First-principles data

Task: estimate the PET-MAD-S 1.6 (machine-learned potential) result for SnGe3F8 (C2, monoclinic).
Answer: average volume per atom 16.7 Å3/atom

Task: estimate the LDA result for the (100) facet of BeAgGaS3 (P-1, triclinic) (film thickness 14.6 Å).
Answer: mean nearest-neighbor separation 2.168 angstrom, film thickness (nucleus to nucleus) 16.63 angstrom and shortest interatomic distance 1.968 angstrom

Task: estimate the r2SCAN result for the (110) facet of thortveitite-type cadmium pyrovanadate (film thickness 11.1 Å).
Answer: electron affinity χ 4.42 eV

Task: estimate the PBEsol result for a F(O) center in ScSbO4 (I-4, tetragonal) (6.25% F-doped).
Answer: net μ_spin per cell 1 μB and largest atomic spin magnetic moment 0.201 μB

Q: What does revTPSS give for Sc3AlN4 (Pm-3m, cubic) (remark: doubtful: it includes the strain energy of another functional's geometry)?
A: The energy relative to the composition-weighted average of ScN and AlN in their Fm-3m forms is 136.9 meV/atom.

Q: What does r2SCAN+rVV10 give for the (001) facet of TiGe2O6 (C2, monoclinic) (film thickness 11.6 Å) (remark: doubtful: it includes the strain energy of another functional's geometry)?
A: The surface energy σ is 0.91 J/m2.

Q: What does PBE+D3(BJ) give for a W(Mo)⁰ center in TaWMo2Se8 (P-6m2, hexagonal) (36-atom cell, chemical potentials of the pure elements)?
A: The defect formation energy is 0.35 eV.

Task: estimate the PBEsol result for Sc7AlN8 (C2/m, monoclinic).
Answer: unit-cell parameter a 13.66 angstrom, cell length b 3.127 angstrom and lattice parameter c 10.36 angstrom

Q: What does LDA give for a V(Te)⁰ center (next to 6 Ge) in ScGe2SbTe5 (P3m1, trigonal) (36-atom cell, chemical potentials of the pure elements)?
A: The defect formation energy is 2.68 eV.

Q: What does PBE give for the (11-20) facet of RuIrSi4 (R-3m, rhombohedral) (film thickness 6.0 Å)?
A: The mean nearest-neighbor separation is 2.410 angstrom, the film thickness (nucleus to nucleus) is 4.064 angstrom and the shortest interatomic distance is 2.386 angstrom.

Task: estimate the LDA result for the (001) facet of lanthanum yttrium oxide (LaYO3) (C2/m, monoclinic) (film thickness 11.4 Å).
Answer: valence band maximum below the vacuum level 5.31 eV

Q: What does PBEsol give for a V(Se)⁰ center in Sn4S5Se3 (R3m, rhombohedral) (24-site supercell)?
A: The theoretical ε(lowest unoccupied) − ε(highest occupied) is 0.000 eV.

Q: What does PET-OMAD-S (machine-learned potential) give for Pt3Au2Ag (Amm2)?
A: The Hill shear modulus is 50.95 GPa and the VRH Young's modulus is 141.6 GPa.

Task: estimate the PBE result for the (11-20) facet of CuPt-ordered InAlP2 (film thickness 4.0 Å).
Answer: valence band maximum below the vacuum level 5.75 eV

Q: What does rev-vdW-DF2 give for Ti substituting for Sb (site 1 of 2) in GeSb2Se4 (R3m) (25% Ti)?
A: The net μ_spin per cell is 1 μB and the largest atomic spin magnetic moment is 0.782 μB.

Task: estimate the PW91 result for the (11-20) surface of InGaS3 (R3c) (12.9 Å film) (remark: doubtful: it includes the strain energy of another functional's geometry).
Answer: surface energy σ 0.23 J/m2